Calculated properties

AgCNS in C2/c, #15 / N12-SX / computed smallest valence-to-conduction band gap at the same k-point 3.731 eV
TiNi4Au in F-43m, at 7.5 GPa / r²SCAN / a 6.574 Å / density ρ 11.21 g/cm^3 / average nearest-neighbor distance 2.458 Å / min. Ti–1NN distance 2.725 Å / longest Ti–neighbour distance in the first coordination sphere 2.847 Å / dilatation ΔV/V -3.244 %
anti-Ruddlesden–Popper Ca4Bi2O, uniaxial strain ε = +1% along [100] / PET-MAD-S 1.6 (machine-learned potential) / strain-induced change in total energy 0.645 meV per atom / uniaxial tensile stress (negative in compression) 0.807 GPa
Cu2B2SSe3 in P1 / MACE-MPA-0+D3(BJ) (machine-learned potential) / heat of formation -0.20 eV atom⁻¹
Ni7AgIn4 in Imm2, #44, at p = 10 GPa / BEEF-vdW / N(E) within ~0.4 eV of EF 0.634 states/eV per atom
Ga2SiO in I-42d, #122, with the lattice vectors of Al2SiO / r²SCAN / average nearest-neighbor distance 2.094 Å / mean bond length between the Ga site and its 2 nearest neighbours 2.020 Å
NaSrCoH6 in F-43m, #216 / GGA-PBEsol / polycrystalline shear modulus in the Voigt-Reuss-Hill approximation 26.36 GPa / Hill-averaged Young's modulus 65.41 GPa / C11 79.39 GPa / C12 23.40 GPa / C44 25.32 GPa
MgZn3S3Se in Cm, #8 / rVV10 / computed electronic band gap 1.86 eV